Calculated properties

Task: estimate the LDA result for Pca2₁ HfO₂ with 6.25% Al on cation sites and 3.12% H on anion sites (zero stress, one Hf₃₀Al₂O₆₂H₂ special quasirandom structure (SQS)) (remark: not checked against measurements).
Answer: VRH bulk modulus 220 GPa and GH 111 GPa

Task: estimate the GGA-PBEsol result for polar Pca2₁ Hf₀.₅Zr₀.₅O₂ with cation-site fractions of 3.12% Al and 3.12% P (zero stress, one Hf₁₅Zr₁₅AlPO₆₄ special quasirandom structure (SQS)) (remark: not checked against measurements; uncertain, as one strain is very soft).
Answer: VRH bulk modulus 193 GPa and GH 88 GPa

Task: estimate the r2SCAN+rVV10 result for Hf₀.₅Zr₀.₅O₂ in the monoclinic P21/c phase, La substituting on 3.12% of cation sites and H on 1.56% of anion sites (zero stress, one Zr₁₆Hf₁₅LaO₆₃H special quasirandom structure (SQS)) (remark: not checked against measurements).
Answer: VRH bulk modulus 173 GPa and GH 93 GPa

Q: What does LDA give for polar orthorhombic (Pca21) Hf0.5Zr0.5O2 with La on 6.25% of the cation sites and H on 3.12% of the anion sites (stress-free, one quasi-random Hf15Zr15La2O62H2 cell) (remark: not checked against measurements)?
A: The VRH bulk modulus is 217 GPa and the GH is 106 GPa.

Q: What does r2SCAN+rVV10 give for monoclinic (P21/c) ZrO2 with Ca on 6.25% of the cation sites and Nb on 12.5% of the cation sites (stress-free, one quasi-random Zr26Nb4Ca2O64 cell) (remark: not checked against measurements)?
A: The VRH bulk modulus is 164 GPa and the GH is 91 GPa.

Q: What does r2SCAN+rVV10 give for Hf₀.₅Zr₀.₅O₂ in the monoclinic P21/c phase, La substituting on 6.25% of cation sites and Cl on 3.12% of anion sites (zero stress, one Hf₁₅Zr₁₅La₂O₆₂Cl₂ special quasirandom structure (SQS)) (remark: not checked against measurements)?
A: The VRH bulk modulus is 168 GPa and the GH is 91 GPa.

Task: estimate the r2SCAN+rVV10 result for Se-substituted polar orthorhombic HfO₂ (Pca2_1) with Se on 3.12% of the anion sites (relaxed lattice, Hf₃₂O₆₂Se₂ simulation cell) (remark: not checked against measurements).
Answer: VRH bulk modulus 215 GPa and GH 101 GPa

Task: estimate the GGA-PBEsol result for polar Pca2₁ Hf₀.₅Zr₀.₅O₂ with cation-site fractions of 9.38% La and 9.38% V (zero stress, one Hf₁₃Zr₁₃La₃V₃O₆₄ special quasirandom structure (SQS)) (remark: not checked against measurements; the polar phase is strongly distorted; uncertain, as one strain is very soft).
Answer: VRH bulk modulus 116 GPa and GH 50 GPa

Task: estimate the GGA-PBEsol result for polar orthorhombic (Pca21) ZrO2 with Ho on 6.25% of the cation sites and compensating vacancies on 1.56% of the O sites (stress-free, one quasi-random Zr30Ho2O63 cell) (remark: not checked against measurements).
Answer: VRH bulk modulus 203 GPa and GH 95 GPa